Calculations on a shorted capacitor of wurtzite Al0.67Sc0.33N (0001) between Pt(111) electrodes (8 cation planes thick, ordered alloy with zigzag chains of the rarer cation, fcc Pt strained to fit the film, abrupt single-domain model, with Nb in place of the metal of the electrode's first plane at its top interface) with RPBE on r²SCAN+rVV10 geometries (remark: not checked against measurements; an electrode reconstructed; such voltages were far off in lab checks, mostly with the wrong sign) yield an internal bias voltage at zero displacement field (top minus bottom electron barrier height) of -0.70 V.
Calculations on a shorted capacitor of polar (Pca21) HfO2 (001) between W(110) electrodes (8 cation planes thick, bcc W strained to fit the film, abrupt single-domain model, polarization counted from cubic fluorite, with 1/2 O added and 1/2 H added for each outermost cation at its top interface) with r²SCAN+rVV10 (remark: not checked against measurements; such voltages were far off in lab checks, mostly with the wrong sign) yield an internal bias voltage at zero displacement field (top minus bottom electron barrier height) of -0.02 V.
Calculations on a zero-bias junction of FE Hf₀.₅Zr₀.₅O₂(001) (Pca2_1) with Ti-terminated TiN(111) on both sides (8 cation planes thick, ordered alloy, rock-salt TiN strained to fit the film, abrupt single-domain model, polarization counted from cubic fluorite, with Ti in place of all the outermost cations at its top interface) with RPBE on r²SCAN+rVV10 geometries (remark: not checked against measurements; sensitive to spin; electrons in the film probably pin an interface's barrier; such voltages were far off in lab checks, mostly with the wrong sign) yield an internal bias voltage at zero displacement field (top minus bottom electron barrier height) of 0.35 V.
With RPBE on r²SCAN+rVV10 geometries, we obtain for a short-circuited metal-ferroelectric-metal capacitor of P4mm PbTiO₃(001) with RuO₂-terminated SrRuO₃(001) as the metal (17 cation planes thick, PbO-terminated, cubic perovskite SrRuO₃ electrodes strained to the film, abrupt single-domain model, with Ca replacing all outermost cations at the top interface) (remark: not checked against measurements; sensitive to spin; a band edge is near the Fermi level in r2SCAN+rVV10, so carriers may spill into the film; such voltages were far off in lab checks, mostly with the wrong sign) an internal bias voltage at zero displacement field (top minus bottom electron barrier height) of 0.07 V.
With PBEsol on r²SCAN+rVV10 geometries, we obtain for a polar o-phase (Pca21) Hf₀.₅Zr₀.₅O₂ (111) layer between two grounded Pt (111) contacts (6 cation planes thick, ordered alloy, fcc Pt strained to fit the film, abrupt single-domain model, polarization counted from cubic fluorite, with W in place of all the outermost cations and 1 O added for each outermost cation at its top interface) (remark: not checked against measurements; an electrode reconstructed; sensitive to spin; such voltages were far off in lab checks, mostly with the wrong sign) an internal bias voltage at zero displacement field (top minus bottom electron barrier height) of -0.29 V.
With r²SCAN+rVV10, we obtain for the Ru/o-Hf₀.₅Zr₀.₅O₂/Ru stack in short circuit ((111)-oriented Pca2_1 film, (0001)-oriented metal) (6 cation planes thick, ordered alloy, hcp Ru strained to fit the film, abrupt single-domain model, polarization counted from cubic fluorite, with In in place of all the outermost cations and 1/2 O removed for each outermost cation at its top interface) (remark: not checked against measurements; such voltages were far off in lab checks, mostly with the wrong sign) an internal bias voltage at zero displacement field (top minus bottom electron barrier height) of 0.78 V.
Calculations on the Ru/o-ZrO₂/Ru stack in short circuit ((111)-oriented Pca2_1 film, (0001)-oriented metal) (6 cation planes thick, hcp Ru strained to fit the film, abrupt single-domain model, polarization counted from cubic fluorite, with 1/2 N added for each outermost cation at its top interface) with r²SCAN+rVV10 (remark: not checked against measurements; such voltages were far off in lab checks, mostly with the wrong sign) yield an internal bias voltage at zero displacement field (top minus bottom electron barrier height) of 0.17 V.
Calculations on a zero-bias junction of FE HfO₂(001) (Pca2_1) with Ti-terminated TiN(111) on both sides (8 cation planes thick, rock-salt TiN strained to fit the film, abrupt single-domain model, polarization counted from cubic fluorite, with 1/2 F added for each outermost cation at its top interface) with PBEsol on r²SCAN+rVV10 geometries (remark: not checked against measurements; such voltages were far off in lab checks, mostly with the wrong sign) yield an internal bias voltage at zero displacement field (top minus bottom electron barrier height) of -0.10 V.
Calculations on a shorted capacitor of polar (Pca21) Hf0.5Zr0.5O2 (001) on Ti-ended TiN(111) and under Pd(111) (8 cation planes thick, ordered alloy, rock-salt TiN and fcc Pd strained to fit the film, abrupt single-domain model, polarization counted from cubic fluorite) with LDA on r²SCAN+rVV10 geometries (remark: not checked against measurements; the top electrode is strained by up to 5.4%; such voltages were far off in lab checks, mostly with the wrong sign) yield an internal bias voltage at zero displacement field (top minus bottom electron barrier height) of 1.66 V.
With RPBE on r²SCAN+rVV10 geometries, we obtain for the Mo/o-Hf₀.₅Zr₀.₅O₂/Mo stack in short circuit ((001)-oriented Pca2_1 film, (110)-oriented metal) (8 cation planes thick, ordered alloy, bcc Mo strained to fit the film, abrupt single-domain model, polarization counted from cubic fluorite, with Sr in place of all the outermost cations and 1 O removed for each outermost cation at its top interface) (remark: not checked against measurements; such voltages were far off in lab checks, mostly with the wrong sign) an internal bias voltage at zero displacement field (top minus bottom electron barrier height) of 0.72 V.
With LDA on r²SCAN+rVV10 geometries, we obtain for a shorted parallel-plate capacitor made of (0001)-oriented WZ AlN and (111)-oriented, titanium-terminated TiN electrodes (8 cation planes thick, rock-salt TiN strained to fit the film, abrupt single-domain model, with 1 N added for each outermost cation at its top interface) (remark: not checked against measurements; an electrode reconstructed; such voltages were far off in lab checks, mostly with the wrong sign) an internal bias voltage at zero displacement field (top minus bottom electron barrier height) of 1.01 V.
With PBEsol on r²SCAN+rVV10 geometries, we obtain for a zero-bias junction of FE Hf₀.₅Zr₀.₅O₂(001) (Pca2_1) with O-terminated RuO₂(100) on both sides (8 cation planes thick, ordered alloy, rutile RuO2 strained to fit the film, abrupt single-domain model, polarization counted from cubic fluorite, with 1/2 O removed and 1/2 F added for each outermost cation at its top interface) (remark: not checked against measurements; an electrode reconstructed; sensitive to spin; such voltages were far off in lab checks, mostly with the wrong sign) an internal bias voltage at zero displacement field (top minus bottom electron barrier height) of -0.16 V.